Computed values

[r2SCAN+rVV10] In2PSb (R3m, No. 160), neutral In vacancy defect (next to 1 P and 3 Sb), 32-atom supercell, referenced to the pure elements (remark: doubtful: it includes the strain energy of another functional's geometry): formation energy = 2.16 eV
[AM05] Ge: density of states within about 0.4 eV of the Fermi level = 0.030 states/eV per atom
[SevenNet-0 (machine-learned potential)] SnSi4CGe4 (Cm, No. 8), neutral Ge vacancy defect (site 4 of 4), 30-atom supercell, referenced to the pure elements: formation energy = 1.28 eV
[PBEsol] Cd6Te5S (P31m): density = 5.732 g/cm³, mean distance to the nearest neighbour = 2.692 Å, lattice constant a = 7.804 Å, lattice constant c = 7.384 Å, mean distance from S to its 4 nearest neighbours = 2.551 Å, mean distance from Te to its 4 nearest neighbours = 2.809 Å
[r2SCAN+SOC] Pt3Ga7 intermetallic (Im-3m, No. 229), Ge-for-Ga substitution (4-fold site), substituted fraction x = 1/28: density of states within about 0.4 eV of the Fermi level = 0.226 states/eV per atom
[AM05] cobalt nickel silicide (CoNi3Si8) (Cmmm, No. 65), As-for-Si substitution (next to 2 Co, 2 Ni and 6 Si), 6.25% As-doped: density of states within about 0.4 eV of the Fermi level = 0.249 states/eV per atom
[LDA] iron chloride (FeCl2) (R-3m, No. 166): density of states within about 0.2 eV of the Fermi level = 0.820 states/eV per atom, mean Fermi velocity = 1.399 10⁵ m/s, spin polarisation near the Fermi level = -100 %, largest spin moment on one atom = 3.438 μB [expt.: ordered moment 4.4 μB (hexagonal, for Fe, neutron diffraction)]
[rev-vdW-DF2] WO2F2 (Cmcm, No. 63): formation energy = -2.53 eV per atom
[r2SCAN+D3(BJ)] t-ZrO2, (101) surface plane, slab thickness = 11.8 Å: surface energy = 1.48 J/m² [expt.: ZrO2 (tetragonal, P42/nmc): mean surface energy 0.9 J/m² (powder, nanostructure, surface enthalpy, nanocrystalline, area from XRD crystallite size, oxide melt solution calorimetry)]
[PET-OMat-S (machine-learned potential)] MgHf2N3I (P4/mmm, No. 123), (110) surface plane, slab thickness = 6.7 Å: surface energy = 0.59 J/m²
[r2SCAN+rVV10+SOC] titanium niobium boride (TiNbB2) (Amm2, No. 38), (010) surface plane, slab thickness = 8.2 Å: work function = 4.03 eV
[PBE+D3(BJ)] indium aluminum nitride (InAlN2) (R-3m, No. 166), neutral interstitial Li atom, -0.5% biaxial strain in the (0001) plane of the ordered structure, 28-atom supercell: calculated widest gap near the Fermi level = 1.997 eV, calculated gap between filled and empty levels = 0.000 eV [expt.: Al0.5In0.5N (alloy, wurtzite, P63mc): optical gap 2.56 eV (film, sputtered on sapphire, degenerate n-type 10^20-10^21 cm-3, Burstein-Moss shifted)]
[LDA] Ga4As3P (P-43m, No. 215): bulk modulus = 77 GPa
[PBE] Mn2NiAg intermetallic (P4/mmm, No. 123), (110) surface plane, slab thickness = 4.1 Å: net magnetic moment = 2.24 μB per atom
[SevenNet-l3i5 (machine-learned potential)] Sn2Ge7Si3 (P3m1, No. 156): formation energy = 0.06 eV per atom
[PBE] InAl2P3 (P3m1), (11-20) surface, 4.0 Å film: electron affinity = 3.56 eV
[PBEsol] SnHfO4 (Cmmm), (100) surface, 13.5 Å film: electron affinity = 6.07 eV
[LDA] TaNbMoSi6 (P2): density of states within about 0.4 eV of the Fermi level = 0.319 states/eV per atom
[PBEsol] ZrWC2 (P-6m2), (11-20) surface, 4.6 Å film: work function = 3.86 eV
[PBEsol] niobium tungsten oxide (NbWO4) (P-421m, No. 113): formation energy = -2.32 eV per atom
[revPBE+D3(BJ)] Sb2AsS2 (C2/m, No. 12), (110) surface plane, slab thickness = 14.7 Å (remark: doubtful: it includes the strain energy of another functional's geometry): surface energy = 0.97 J/m²
[LDA] rock-salt HfN (Fm-3m), (110) surface, 14.5 Å film: work function = 3.89 eV [expt.: HfN (Fm-3m): work function 3.7 eV]
[revPBE] potassium scandium vanadium phosphide (KSc3VP4) (P-43m, No. 215), neutral vanadium vacancy defect, supercell of 36 atoms (remark: doubtful): density of states within about 0.4 eV of the Fermi level = 0.657 states/eV per atom
[r2SCAN+D4] BeZn2SSe2 (P3m1, No. 156), (11-20) surface plane, slab thickness = 7.6 Å (remark: doubtful: it includes the strain energy of another functional's geometry): surface energy = 0.41 J/m²